{"compound": "tetragonal (P42/nmc) ZrO2 with Y on 6.25% of the cation sites and V on 6.25% of the cation sites", "system": "stress-free, one quasi-random Zr28Y2V2O64 cell", "method": "HSE06", "remark": "the same calculation in r2SCAN+rVV10 missed its lab check; the tetragonal cell is distorted, and is tetragonal only on average", "direction-averaged clamped-strain static permittivity": 38.4, "lowest principal clamped static permittivity ε^S": 23.7, "intermediate principal value of the clamped static dielectric tensor": 42.6, "largest eigenvalue of the static dielectric tensor at fixed strain": 48.8}
{"compound": "rearranged bare β-Si₃N₄(0001) after hydrogen adsorption to a coverage of 2.7 nm⁻²", "system": "reaction H(g) → H(surface), 1.50 nm² cell", "method": "RPBE//r2SCAN+rVV10", "remark": "not checked against measurements; its edge-sharing tetrahedra may be unusually reactive", "average reaction energy from zero to this coverage [eV]": -3.52}
{"compound": "TiN(111) capped by a complete NH layer occupying the next N layer's sites", "system": "reaction N-H* + AlMe2(OiPr) → N-AlMe(OiPr)* + CH4 (first ligand exchange), 0.93 nm² cell", "method": "r2SCAN+rVV10", "remark": "not checked against measurements", "adsorption energy prior to reaction, negative for binding [eV]": -1.39, "ΔE_rxn from the separated reactants to the separated products [eV]": -2.25, "reaction energy from separated reactants to adsorbed products, before desorption [eV]": -2.47, "energy required to desorb the gaseous product [eV]": 0.22}
{"compound": "α-Al₂O₃", "space_group": "R-3c", "system": "point defect Moᵢ, charge +1, spin 1/2, about Ci symmetry, nucleus: Mo with 6 O at 2.12 to 2.14 Å and 2 Al at 2.26 Å, part of the defect and with the most spin", "method": "DD-PBE0 on HSE06 geometries", "remark": "transition-metal guests' couplings missed their lab check; the orbital term is left out, and may be large", "a_iso for molybdenum-95 [MHz]": 111, "anisotropic ⁹⁵Mo hyperfine constant b (A∥ = a + 2b) [MHz]": -22.7}
{"compound": "BN", "space_group": "F-43m", "system": "S on N's site next to S on N's site, in its lowest form at each charge", "method": "HSE06", "remark": "not checked against measurements", "P_min (q = 0), lowest principal value of the elastic dipole tensor P_ij (P > 0 for expansion) [eV]": 47.4, "median of the three elastic dipole tensor eigenvalues for the defect with charge 0 (positive when the crystal tends to expand) [eV]": 55.1, "P_1 in the 0 charge state (elastic dipole principal values ordered P_1 ≥ P_2 ≥ P_3, positive for dilatation of the crystal) [eV]": 58.6}
{"compound": "GaN", "system": "Vac_{Ga}–Sc_{Ga} center, charge -3", "method": "r2SCAN", "Bader charge of one N atom 1.4 Å from the defect center [e]": -1.62, "Bader charge of one N atom 2.1 Å from the defect center [e]": -1.60, "mean Bader charge on 2 N atoms at 2.7 Å from the defect centre [e]": -1.68, "mean Bader charge on 2 Ga atoms at 2.8 Å from the defect centre [e]": 1.60, "mean Bader charge on 2 N atoms at 3.2 Å from the defect centre [e]": -1.58, "mean Bader charge on 2 Ga atoms at 3.5 Å from the defect centre [e]": 1.61}
{"compound": "amorphous In-Ga-Zn-O (In:Ga:Zn = 2:1:2)", "system": "17 O atoms (those within 4 Å of the defect) at an O vacancy with one H 3.5 Å away (charge -1; as H on metal; the missing O was bonded to 2 In and 1 Zn; the metals nearest to the vacant site are In at 1.6 Å, Zn at 1.7 Å, Zn at 1.8 Å, In at 3.6 Å and Zn at 4.0 Å)", "method": "r2SCAN", "remark": "not checked against measurements; a learned potential made the glass; metals trap two of the electrons, and in HSE06 such forms are almost never as stable as charge +1; without the cell's charged background, about 0.2 eV higher per unit of positive charge", "mean initial-state ΔE_B(O 1s) relative to the same atoms with no defect [eV]": -0.07}
{"compound": "the reactant complex of the gas-phase protolysis PtF6 + HI → PtF5I + HF", "system": "triplet", "method": "ωB97X-D3(BJ)", "Pt-F bond length (bond that breaks during the reaction) [angstrom]": 2.00, "Mayer bond order of the Pt–F bond broken in the reaction": 0.45, "H-I bond length (bond that breaks during the reaction) [angstrom]": 1.62, "Mayer bond order of the H–I bond broken in the reaction": 0.96, "separation of the platinum and iodine atoms between which the reaction forms a bond [angstrom]": 3.54, "MBO of the Pt–I bond that forms in the reaction": 0.00}
{"compound": "splitting of surface-bound Si₂Cl₆ into adsorbed SiCl₂SiCl₃ and one chlorine adatom on the silicon-terminated (111) face of C54-structure TiSi₂ precovered with 8.8 extra silicon atoms per square nanometer", "system": "1.36 nm² cell", "method": "RPBE//rev-vdW-DF2", "remark": "not checked against measurements", "energy change of the surface reaction, each species adsorbed on its own [eV]": -0.51}
{"compound": "GaMe3 adsorbed on bare Re(0001)", "system": "coverage 0.95 per nm², intact", "method": "r2SCAN+rVV10", "remark": "at best metastable, as a reacted form is lower in r2SCAN+rVV10", "shortest bond from adsorbate Ga to surface Re [angstrom]": 2.69, "largest Ga-C bond length change, adsorbed minus free molecule [angstrom]": 0.056, "largest C-H bond length change, adsorbed minus free molecule [angstrom]": 0.019}
{"compound": "dissociation of WOF₄* into WOF₃* and F* on the Si-terminated (112) surface of tetragonal WSi₂ precovered with 14.5 F atoms/nm²", "system": "1.24 nm² cell", "method": "harmonic transition-state theory on rev-vdW-DF2", "remark": "this method missed its lab check on clean surfaces' barriers; the surface itself rearranges; the layer has a lower arrangement that the search missed; the layer rearranges into a higher form than its reference, and a lower one may exist; may include a further rebuilding of the surface; may be too fast, as any rise to the separated fragments isn't counted", "lg(k_fwd/s⁻¹) at 200 °C": -8.9, "lg(k_fwd/s⁻¹) at 300 °C": -5.3, "lg(k_fwd/s⁻¹) at 400 °C": -2.7}
{"compound": "Si dangling-bond defect of the Si_2O≡Si type near the interface of SiO₂ on Si(001)", "system": "1.2 Å into the Si from interface 1, total charge 0, reaction: Si-Cl + H2O → Si-OH + HCl", "method": "r2SCAN+rVV10", "remark": "one path at one site in one model; an end point may not be fully relaxed; not checked against measurements", "reactant-state energy measured from the neutral passivated site and a gas-phase H₂O molecule at infinite separation [eV]": -0.66, "E(TS) w.r.t. isolated passivated site (q = 0) + gas-phase H₂O [eV]": 0.55, "energy of the final state with respect to the neutral passivated site alone and a free H₂O molecule [eV]": 0.42}